{"formula": "MgYNi2Bi2", "sg": "P-3m1", "xc": "PET-OMat-S (machine-learned potential)", "elastic stiffness c44 [GPa]": 21.13, "polycrystalline Poisson's ratio ν (Hill average)": 0.358, "aggregate compressional wave velocity V_P [km s⁻¹]": 3.487, "S-wave velocity of the polycrystalline material [km s⁻¹]": 1.640, "Debye temperature from elastic constants [K]": 200.9}
{"formula": "Nb4B2SnSe", "sg": "P-6m2", "xc": "MACE-MPA-0 (machine-learned potential)", "elastic stiffness c44 [GPa]": 84.51, "polycrystalline Poisson's ratio ν (Hill average)": 0.263, "aggregate compressional wave velocity V_P [km s⁻¹]": 5.671, "S-wave velocity of the polycrystalline material [km s⁻¹]": 3.217, "Debye temperature from elastic constants [K]": 425.1}
{"formula": "MgB", "sg": "R-3m", "xc": "PET-OMAD-S (machine-learned potential)", "elastic stiffness c44 [GPa]": 41.89, "polycrystalline Poisson's ratio ν (Hill average)": 0.184}
{"formula": "Rb2NaRhH6", "sg": "P-3m1", "xc": "MACE-MPA-0 (machine-learned potential)", "elastic stiffness c44 [GPa]": 3.32, "frequency of the highest optical mode at Γ in the computed cell [cm-1]": 1764, "polycrystalline Poisson's ratio ν (Hill average)": 0.299, "aggregate compressional wave velocity V_P [km s⁻¹]": 2.937, "S-wave velocity of the polycrystalline material [km s⁻¹]": 1.572, "Debye temperature from elastic constants [K]": 201.8}
{"formula": "Sr2ZrTiN4", "sg": "P4mm", "xc": "SevenNet-l3i5 (machine-learned potential)", "elastic stiffness c44 [GPa]": 44.88, "polycrystalline Poisson's ratio ν (Hill average)": 0.348}
{"formula": "CaMg5As4", "sg": "P-3m1", "xc": "PET-MAD-S 1.6 (machine-learned potential)", "elastic stiffness c44 [GPa]": 31.80, "polycrystalline Poisson's ratio ν (Hill average)": 0.255, "aggregate compressional wave velocity V_P [km s⁻¹]": 5.299, "S-wave velocity of the polycrystalline material [km s⁻¹]": 3.040, "Debye temperature from elastic constants [K]": 357.6}
{"formula": "Be2SeTe", "sg": "I-42d", "xc": "MACE-MPA-0+D3(BJ) (machine-learned potential)", "elastic stiffness c44 [GPa]": 54.99, "polycrystalline Poisson's ratio ν (Hill average)": 0.266, "aggregate compressional wave velocity V_P [km s⁻¹]": 5.368, "S-wave velocity of the polycrystalline material [km s⁻¹]": 3.031, "Debye temperature from elastic constants [K]": 372.8}
{"formula": "Hg4Se3Te", "sg": "P3m1", "xc": "PBEsol", "elastic stiffness c44 [GPa]": 11.42, "polycrystalline Poisson's ratio ν (Hill average)": 0.373, "aggregate compressional wave velocity V_P [km s⁻¹]": 2.866, "S-wave velocity of the polycrystalline material [km s⁻¹]": 1.291, "Debye temperature from elastic constants [K]": 139.1}
{"formula": "Ca2Zn2SiGe", "sg": "P-6m2", "xc": "PET-OMAD-S (machine-learned potential)", "elastic stiffness c44 [GPa]": 38.82, "polycrystalline Poisson's ratio ν (Hill average)": 0.187, "aggregate compressional wave velocity V_P [km s⁻¹]": 5.160, "S-wave velocity of the polycrystalline material [km s⁻¹]": 3.203, "Debye temperature from elastic constants [K]": 383.2}
{"formula": "CdIrZn2", "sg": "I-4m2", "xc": "PET-OMat-S (machine-learned potential)", "elastic stiffness c44 [GPa]": 57.19, "polycrystalline Poisson's ratio ν (Hill average)": 0.386}
{"formula": "Li2Ni3Si", "sg": "R-3m", "xc": "PET-OMat-S (machine-learned potential)", "elastic stiffness c44 [GPa]": 57.24, "polycrystalline Poisson's ratio ν (Hill average)": 0.277, "aggregate compressional wave velocity V_P [km s⁻¹]": 6.261, "S-wave velocity of the polycrystalline material [km s⁻¹]": 3.476, "Debye temperature from elastic constants [K]": 498.6}
{"formula": "Ba3Mg2Cu2P4", "sg": "P-3m1", "xc": "PBEsol", "elastic stiffness c44 [GPa]": 42.58, "polycrystalline Poisson's ratio ν (Hill average)": 0.235, "aggregate compressional wave velocity V_P [km s⁻¹]": 4.939, "S-wave velocity of the polycrystalline material [km s⁻¹]": 2.907, "Debye temperature from elastic constants [K]": 335.9}
{"formula": "Zn4SSeTe2", "sg": "I-42m", "xc": "Stillinger-Weber (force field)", "elastic stiffness c44 [GPa]": 37.47, "frequency of the highest optical mode at Γ in the computed cell [cm-1]": 409.6, "polycrystalline Poisson's ratio ν (Hill average)": 0.324, "aggregate compressional wave velocity V_P [km s⁻¹]": 4.908, "S-wave velocity of the polycrystalline material [km s⁻¹]": 2.507, "Debye temperature from elastic constants [K]": 286.3}
{"formula": "Fe5S4", "sg": "I4/m", "xc": "PET-OMat-S (machine-learned potential)", "remark": "doubtful: it relaxed to a cell whose proportions differ from the given one's by over 8%", "elastic stiffness c44 [GPa]": 51.64, "frequency of the highest optical mode at Γ in the computed cell [cm-1]": 403.0, "polycrystalline Poisson's ratio ν (Hill average)": -0.294, "aggregate compressional wave velocity V_P [km s⁻¹]": 3.534, "S-wave velocity of the polycrystalline material [km s⁻¹]": 2.768, "Debye temperature from elastic constants [K]": 372.1}
{"formula": "NiCu2Al3", "sg": "P-3m1", "xc": "PET-OMat-S (machine-learned potential)", "elastic stiffness c44 [GPa]": 41.31, "polycrystalline Poisson's ratio ν (Hill average)": 0.349, "aggregate compressional wave velocity V_P [km s⁻¹]": 5.765, "S-wave velocity of the polycrystalline material [km s⁻¹]": 2.774, "Debye temperature from elastic constants [K]": 397.7}
{"formula": "ScRhNiLi", "sg": "F-43m", "xc": "PBEsol", "elastic stiffness c44 [GPa]": 54.66, "polycrystalline Poisson's ratio ν (Hill average)": 0.340, "aggregate compressional wave velocity V_P [km s⁻¹]": 5.112, "S-wave velocity of the polycrystalline material [km s⁻¹]": 2.515, "Debye temperature from elastic constants [K]": 351.6}